K$_{2}$Li$_{3}$MnO$_{4}$ [P$\bar{1}$] by r2SCAN+U => mass per unit volume 2.72 g/cm³
CaAu$_{2}$Ge$_{2}$ [I4/mmm] by r2SCAN => mass per unit volume 9.41 g/cm³, decomposition energy (negative if stable) 40 meV per atom, E$_{coh}$ per atom 3.79 eV/atom, total DOS at the Fermi energy 0.28 per eV per atom [observed: density = 9.58 g/cm³ (ThCr2Si2 type, X-ray density, X-ray diffraction)]
ScNbNi$_{6}$ [P$\bar{6}$m2] by r2SCAN => mass per unit volume 8.38 g/cm³, E$_{coh}$ per atom 5.13 eV/atom, total DOS at the Fermi energy 0.304 per eV per atom
Ta4AlC3 [P63/mmc] by r2SCAN => mass per unit volume 12.79 g/cm³, decomposition energy (negative if stable) 4 meV per atom, E$_{coh}$ per atom 7.90 eV/atom, total DOS at the Fermi energy 0.35 per eV per atom [observed: density = 13.18 g/cm³]
Ti$_{25}$WO$_{53}$ [C2] by r2SCAN+U => mass per unit volume 4.13 g/cm³, decomposition energy (negative if stable) 34 meV per atom
LiZnAsO$_{4}$ [Pnma] by r2SCAN => mass per unit volume 4.61 g/cm³, decomposition energy (negative if stable) 29 meV per atom, E$_{coh}$ per atom 4.18 eV/atom
Mg$_{2}$Cr$_{8}$Pd$_{9}$Pt$_{4}$Ag [P4/mmm] by r2SCAN => mass per unit volume 10.81 g/cm³, decomposition energy (negative if stable) 9 meV per atom, E$_{coh}$ per atom 4.26 eV/atom, total DOS at the Fermi energy 0.69 per eV per atom
LiTlO$_{2}$ [I4$_{1}$/amd] by r2SCAN+rVV10 => mass per unit volume 8.59 g/cm³, decomposition energy (negative if stable) 33 meV per atom, E$_{coh}$ per atom 3.71 eV/atom